First-principles data

Calculations on LuPd2Sn in Fm-3m with r2SCAN yield a calculated electronic band gap of 0.0 eV. In the lab, it shows a band gap of 0 eV (BiF3 type, a metal, no gap).

Calculations on Cu2MnSiS4 in Pmn2_1 with r2SCAN yield a calculated electronic band gap of 1.7 eV.

Calculations on Ho2HgO4 in C2/m with r2SCAN (remark: 4f levels left out) yield a calculated electronic band gap of 2.7 eV.

Calculations on Ba3Zr2MoO9 in C2/m with r²SCAN+U yield a calculated electronic band gap of 1.0 eV.

With r2SCAN, we obtain for Zn2GeO4 in P4122 a calculated electronic band gap of 2.4 eV. When Zn2GeO4 (R-3) is measured, the band gap is 4.68 eV.

Calculations on BaGd2NiO5 in Immm with r²SCAN+U yield a calculated electronic band gap of 2.6 eV.

Calculations on gallium dichloride in Pnna with r²SCAN+rVV10 yield a calculated electronic band gap of 3.9 eV.

With r2SCAN, we obtain for Cu4HfS4 in I-42m a calculated electronic band gap of 2.0 eV.

With r²SCAN+rVV10, we obtain for Ag2CdSiTe3Se in Cm a calculated electronic band gap of 0.7 eV.

With r2SCAN, we obtain for lithium titanyl arsenate in Pnma a calculated electronic band gap of 3.8 eV.

Calculations on LiC2HO4·H2O in P1 with r²SCAN+rVV10 yield a calculated electronic band gap of 3.8 eV.

With r2SCAN, we obtain for La3SnO6 in R-3 a calculated electronic band gap of 2.6 eV.

Calculations on barium hexafluoroarsenate in P1 with r²SCAN+rVV10 yield a calculated electronic band gap of 6.4 eV.

With r²SCAN+U, we obtain for orthorhombic Ni4Nb2O9 in Pbcn a calculated electronic band gap of 2.8 eV.

Calculations on Hf6VSb2 in P-62m with r2SCAN yield a calculated electronic band gap of 0.0 eV.

With r2SCAN, we obtain for Cu2ZrS3 in C2/m a calculated electronic band gap of 0.7 eV.